Calculated properties

When a substitutional Nb impurity at the Ga site in cubic GaP (charge +2, atom: Ga with 4 P at 2.35 to 2.43 Å, 3.9 Å from the defect) is calculated with r2SCAN meta-GGA, the ground-state partial charge on gallium from Bader analysis is 0.80 e and the change in Ga Bader charge relative to the perfect crystal is 0.00 e.
We ran transition-state theory on r2SCAN+rVV10 on one Kr atom in a-InGaZnO₄ (at the migration bottleneck of one glass model, centred 0.84 Å from the nearest atom before gas insertion, tightest contact 2.53 Å from guest Kr to host Zn) (remark: not checked against measurements; a learned potential made the glass; bonds of the glass change; the gas only turns or shifts at the saddle; one of the path's saddles is unconfirmed, so the barrier may be too low; a lower path may be missing; uncertain by an order of magnitude or more; a real film may be far more permeable) and found that its log10 permeability coefficient (mol m⁻¹ s⁻¹ Pa⁻¹) for that cell at 25 °C, dilute gas is -99.5, its log10 permeability coefficient (mol m⁻¹ s⁻¹ Pa⁻¹) for that cell at 200 °C, dilute gas is -68.1 and its log10 permeability coefficient (mol m⁻¹ s⁻¹ Pa⁻¹) for that cell at 400 °C, dilute gas is -52.1.
When an O atom (bonded to 3 In and 1 Zn; 3.40 Å from the defect) at an O vacancy with two H 4.3 Å away (charge 0; as two H on metals; the missing O was bonded to 4 In; the metals nearest to the vacant site are In at 2.2 Å, In at 2.7 Å, In at 2.7 Å, In at 2.9 Å and Zn at 3.0 Å) in amorphous oxide of In and Zn in the atomic ratio 1:2 is calculated with r2SCAN meta-GGA (remark: not checked against measurements; a learned potential made the glass; includes a lasting rearrangement of the glass; with the core hole its sign may differ), the initial-state oxygen 1s core-electron binding energy minus its mean value in the film without defects is 0.41 eV and the O 1s binding energy shift in the initial-state approximation, relative to the same atom without the defect is 0.12 eV.
When diffusion of the pair of substitutional Ge and a vacancy on Al sites along the coincidence interface of Al3Sc(111) with O-terminated α-quartz SiO2(0001) (3:4 coincidence cell, rotation angle 30°, SiO₂ strained by 1.7% and 1.7%) is calculated with DFT (PBEsol) (remark: the same calculation in r2SCAN missed its lab check; an idealized interface; a lower structure may exist), the segregation energy relative to the same defect in bulk Al₃Sc (negative = favourable) is -1.92 eV.